| Formula | Case | Theory | Remark | Reaction energy (electronic) [eV] | ΔG$_{rxn}$ (200 °C, each gas at 1 bar) [eV] | ΔG$_{rxn}$ (300 °C, each gas at 1 bar) [eV] | ΔG$_{rxn}$ (400 °C, each gas at 1 bar) [eV] |
|---|---|---|---|---|---|---|---|
| reaction 1/2 [CoCl2]2(g) + H2(g) → Co(s) + 2 HCl(g) | - | rev-vdW-DF2 | this method missed its lab check, putting depositions too far uphill | -0.72 | -0.91 | -0.95 | -0.99 |
| the reaction 2 Ru(chd)(CO)3(g) + 3 SiH3N(CH3)2(g) → Ru2Si3(s) + 2 C6H6(g) + 3 CH3NCH2(g) + 6 CO(g) + 8 H2(g) | chd: 1,3-cyclohexadiene | RPBE//rev-vdW-DF2 | this method missed its lab check, putting depositions too far uphill | 4.91 | -5.25 | -7.06 | -8.87 |